formula  symmetry  functional  result
ScCu2As2  P-3m1  r2SCAN  mean Bader basin volume V_Bader of Sc 11.1 Å^3; mean Bader basin volume V_Bader of Cu 13.6 Å^3; mean Bader basin volume V_Bader of As 23.6 Å^3
Ta₂Ag₂BaO₇  I4/mmm  r2SCAN  elastic modulus c11 323 GPa; elastic modulus c12 121 GPa; elastic modulus c13 101 GPa; elastic modulus c33 196 GPa; elastic modulus c44 39.5 GPa; elastic modulus c66 82.8 GPa
Cs3RbCu2F9  P-3m1  r2SCAN  computed bandgap 0.51 eV
Mn₂MoB₄  Immm  r2SCAN  E_f -0.45 eV atom⁻¹
La3TeS2  P-3m1  r²SCAN+rVV10  ⟨q_Bader⟩(La) 1.53 e; ⟨q_Bader⟩(Te) -1.39 e; ⟨q_Bader⟩(S) -1.60 e
Nb2CrPd9  P4/mmm  r2SCAN  (ρλ)_max (worst transport axis) 66.1 ×10⁻¹⁶ Ω m²; current spin polarization 20 %
Ga₄ZnIr₃Sr₂  P4̄m2  r2SCAN  mean atomic volume 19.2 Å3/atom
Ru₃Co₃Ta₂  Pmmm  r2SCAN  E_f -0.15 eV atom⁻¹
PdIrV₂  P4/mmm  r2SCAN  Pd quadrupolar coupling constant CQ (absolute value) 37.8 MHz; highest NQR transition frequency for Pd 11.3 MHz
CeLaNa₂Se₄  P2/m  r²SCAN+rVV10 shifted to the HSE06 gap  long-wavelength refractive index 2.17; electronic dielectric constant 4.72; index of refraction n for 589 nm light 2.25; Δn (long-wavelength limit) 0.108; birefringence Δn at 589 nm 0.126; Abbe number (νd) 20
Zn₈Fe₄Zr  I4/mmm  r2SCAN  mean atomic volume 14.1 Å3/atom
Be₉Nb₂Hf  R3̄m  r2SCAN  width of the hyperbolic region 0.00 eV; average interband ε₂ between 800 and 2500 nm 44
OsSrNa₂O₆  P2₁/c  HSE06  computed bandgap 2.13 eV
TcRb₂I₄Br₂  I4/mmm  r²SCAN+rVV10 shifted to the HSE06 gap  computed absorption edge offset above Eg 0.34 eV; direct absorption edge (α = 10 μm⁻¹) 2.31 eV; α_dir(589 nm) 0.41 per μm; photovoltaic efficiency limit of a 0.5 μm film from direct optical transitions 16.5 %
Li₅NaCl₆  C2/m  r2SCAN  E_above_hull 11 meV/atom; cohesive energy of the solid 3.46 eV atom⁻¹; mass per unit volume 2.12 g/cm³
ZnAu₄Ca₂Ge₃  P4̄m2  r2SCAN  imaginary part of the dielectric constant due to interband transitions at 0.5 eV 69; imaginary part of the dielectric constant due to interband transitions at 0.75 eV 43; imaginary part of the dielectric constant due to interband transitions at 1 eV 21; imaginary part of the dielectric constant due to interband transitions at 1.25 eV 18; imaginary part of the dielectric constant due to interband transitions at 1.5 eV 17; imaginary part of the dielectric constant due to interband transitions at 2 eV 14
Ga₂ZnNi₅  I4/mmm  r2SCAN  intraband plasma frequency 5.02 eV; root-mean-square Fermi velocity 4.67 ×10⁵ m/s; ρ·λ 9.41 ×10⁻¹⁶ Ω m²; smallest principal plasma frequency 3.94 eV; max. plasma freq. 5.49 eV; ρλ product along the best axis 7.69 ×10⁻¹⁶ Ω m²
C₁₁H₁₄ClNOS  P2₁  r²SCAN+rVV10  electric field gradient Vzz at O 13.5 ×10²¹ V/m²; asymmetry parameter of the electric field gradient at O 0.37; O quadrupolar coupling constant CQ (absolute value) 8.38 MHz; highest NQR transition frequency for O 2.45 MHz; electric field gradient Vzz at N -7.41 ×10²¹ V/m²; asymmetry parameter of the electric field gradient at N 0.26
PbCm₂Br₂  P3̄m1  r²SCAN+rVV10 shifted to the HSE06 gap  computed absorption edge offset above Eg 0.35 eV; direct absorption edge (α = 10 μm⁻¹) 0.86 eV; α_dir(589 nm) 27 per μm; photovoltaic efficiency limit of a 0.5 μm film from direct optical transitions 6.7 %
C2H5N3OS  P21/c  r²SCAN+rVV10  n(C 2p) per atom summed over filled states 2.1; barycentre of the filled part of the C 2p band referenced to the valence band edge Ev -6.46 eV; n(H 1s) per atom summed over filled states 0.5; barycentre of the filled part of the H 1s band referenced to the valence band edge Ev -7.92 eV; n(O 2p) per atom summed over filled states 4.7; barycentre of the filled part of the O 2p band referenced to the valence band edge Ev -3.86 eV
Os₂Ba₅O₉Br₂  P6₃/mmc  r2SCAN  dNN(Os–O) 1.90 Å; dNN(Ba–O) 2.56 Å; dNN(Ba–Br) 3.25 Å
CrPbCs₂Cl₆  I4/m  r²SCAN+U+rVV10  dNN(Cr–Cl) 2.41 Å; dNN(Pb–Cl) 2.83 Å; dNN(Cs–Cl) 3.59 Å
BaIn2ZrF8  P2/m  r2SCAN  E_f -3.27 eV atom⁻¹
CsTl3In2Cl6  C2/m  r²SCAN+rVV10  effective mass mn* for electrons 6° away from the c axis 0.37 m_0; effective mass of conduction electrons along a direction inclined 6° to the reciprocal lattice vector a* 0.64 m_0; me* along b 0.75 m_0